Computed values

rhombohedral Rh-Co-Al compound Rh2CoAl4 in R-3m, no. 166
functional: r2SCAN meta-GGA
lowest ω_opt(Γ) (< 0 if imaginary): 107.6 cm-1

tetragonal K4OBrI in I4mm, no. 107
functional: SevenNet-l3i5 (machine-learned potential)
lowest ω_opt(Γ) (< 0 if imaginary): 39.34 cm-1